amorphous In-Ga oxide (In:Ga = 1:1), O atom (bonded to 2 In and 1 Ga; 2.30 Å from the defect) at an O vacancy holding one H (charge -1; as H on metal; the missing O was bonded to 1 In and 3 Ga; nearest metals In at 1.5 Å, Ga at 1.7 Å, Ga at 2.1 Å, Ga at 2.7 Å and Ga at 3.0 Å) by r2SCAN meta-GGA (remark: not checked against measurements; a learned potential made the glass; metals trap two of the electrons, and in HSE06 such forms are almost never as stable as charge +1; includes a lasting rearrangement of the glass; without the cell's charged background, about 0.2 eV higher per unit of positive charge; with the core hole its sign may differ) => O 1s BE shift (initial state only) vs. mean O BE of the defect-free film -0.48 eV, initial-state chemical shift of the O 1s XPS binding energy from the same atom's defect-free value -0.29 eV
reaction Ru(acac)2(CO)2* → Ru(acac)(CO)2* + acac* on Al-terminated RuAl(100) precovered with 1.9 acac per nm², 1.61 nm² cell, acac: acetylacetonate by harmonic transition-state theory on optB88-vdW//rev-vdW-DF2 (remark: the same calculation in rev-vdW-DF2 missed its lab check on clean surfaces' barriers; an adsorbed state may be short-lived; the barrier may be far too high, as the path may not begin at the reactant's lowest pose; may be too fast, as any rise to the separated fragments isn't counted) => 200 °C forward rate constant, log10(k/s⁻¹) -2.0, 300 °C forward rate constant, log10(k/s⁻¹) 0.8, 400 °C forward rate constant, log10(k/s⁻¹) 2.7